First-principles data

crystal  symmetry  case  theory  remark  activation energy for Hf-vacancy-mediated diffusion at equilibrium under Hf-rich conditions, referenced to the most stable site [eV]  activation energy for N-vacancy-mediated diffusion at equilibrium under Hf-rich conditions, referenced to the most stable site [eV]  activation energy for Hf-vacancy-mediated diffusion at equilibrium under N-rich conditions, referenced to the most stable site [eV]  activation energy for N-vacancy-mediated diffusion at equilibrium under N-rich conditions, referenced to the most stable site [eV]
HfN  #225  Zn in solid solution, rich limits from the elemental reference phases or the onset of spontaneous vacancy formation, neglecting secondary compound phases  RPBE on r2SCAN geometries  the same calculation in r2SCAN missed its lab check  4.18  3.88  3.42  6.18